We ran PBEsol, with HSE06's band energies on SmLiSe2 in R-3m, #166 (carriers: both) and found that its best-axis electron mobility from a full-matrix-element calculation is 82 cm² V⁻¹ s⁻¹, its basal-plane electron mobility (tetragonal, trigonal or hexagonal crystal) is 82 cm² V⁻¹ s⁻¹, its c-axis electron mobility (tetragonal, trigonal or hexagonal) is 68 cm² V⁻¹ s⁻¹, its μ(m*_DOS/m_0)^(3/2) for electrons is 81 cm² V⁻¹ s⁻¹, its electron momentum relaxation time is 18 fs and its n-type Seebeck coefficient magnitude predicted by that model for 10¹⁸ carriers/cm³ is 460 μV/K.
We ran DFT-r2SCAN on LiAgCl2 in Pmn21 and found that its optical dielectric constant is 2.96, its min ω_opt(Γ) is 19 1/cm, its top of the phonon spectrum at Γ with the LO–TO correction applied is 399 1/cm and its mean infrared-active phonon frequency is 81 1/cm.
When KSbF6 in P42/mcm is calculated with r²SCAN+rVV10, the ΔH_f is -2.80 eV atom⁻¹.
We ran DFT-HSE06 on Cu4CaP2 in R-3m, #166 and found that its calculated VBM–CBM gap is 0.00 eV.
We ran r²SCAN+rVV10 on AgScCr2O8·2H2O in P-1, #2 and found that its density is 3.58 g/cm³, its decomposition energy (negative if stable) is -30 meV atom⁻¹ and its cohesion energy is 4.67 eV atom⁻¹.
We ran DFT-PBEsol on NbSeS in P6_3mc, #186 and found that its ΔH_f is -1.01 eV atom⁻¹.
We ran DFT-r2SCAN on LiAuSn in Pnma and found that its ΔH_f is -0.34 eV atom⁻¹.
We ran r²SCAN+rVV10 on SrPbBrCl3 in Pmn21 and found that its volume is 27.2 Å³ per atom.
We ran DFT-PBEsol on Hg3Sn in Pm-3m and found that its ΔH_f is 0.03 eV atom⁻¹.
When Hg4As2BrCl in Pmma, #51 is calculated with r²SCAN+rVV10, averaged at 300 K, the direction-averaged hole mass is 0.46 m_e.
When AuLaSb in P6_3/mmc, #194 is calculated with r²SCAN+rVV10, the total magnetic moment per atom is 0.00 μB per atom.
We ran r²SCAN+rVV10 on CsHg2ScCl6 in I-4m2 and found that its volume is 36.5 Å³ per atom.
We ran RPBE on Ca3GaN in Pm-3m (compare: mixture) and found that its GGA-RPBE atomic volume is 24.11 Å³ per atom and its E_form (GGA-RPBE) is -0.515 eV atom⁻¹.
When AlOsC5N5 in Imm2, #44 is calculated with DFT-r2SCAN, the optical dielectric constant is 2.96.
We ran DFT-r2SCAN on Pd3NaH2 in Cmmm, #65 and found that its volume is 11.4 Å³ per atom.
When bismuth tellurium chloride (BiTeCl) in P6_3mc, #186 is calculated with r²SCAN+rVV10, the total (electronic + ionic) dielectric constant is 24.1.